Computed values

* BaRe2Si2 in I4/mmm: DFT (r2SCAN) volume 20.6 Å3/atom
* Y₃NiPd₂Tl₃ in P6̄2m, hexagonal: DFT (r2SCAN) mass density 9.88 g/cm3, energy above the convex hull of competing phases -5 meV atom⁻¹, cohesive energy of the solid 4.12 eV per atom, density of states at the Fermi energy 0.87 per eV per atom
* Rb₃Na₂Ni₂F₁₂ in Cm, monoclinic: r2SCAN+U calculated E_gap 0.77 eV
* NiFe2F6 in C2/m: r2SCAN+U largest atom-resolved magnetic moment 3.46 μ_B, saturation magnetization 0.63 T, energy advantage of parallel spin alignment over the best alternative arrangement -11 meV per magnetic atom